Within DFT-HSE06, a neutral Au vacancy (next to 3 Al, 3 Au and 3 Ga) in Au3GaAl2 [P21/m] (24-atom cell) is found to have a density of states within about 0.4 eV of the Fermi level of 0.246 states/eV per atom.